DFT results

1. B2Co5Mn2Si in P4/mbm: DFT-r2SCAN first-step mass gain due to S uptake 7.1 %
2. FeCo4 in I4/m: DFT-r2SCAN first-step mass gain due to S uptake 29.3 %
3. Fe5Co4Ge in C2/m: DFT-r2SCAN first-step mass gain due to S uptake 10.9 %
4. HfNi5 in F-43m: DFT-r2SCAN first-step mass gain due to S uptake 13.6 %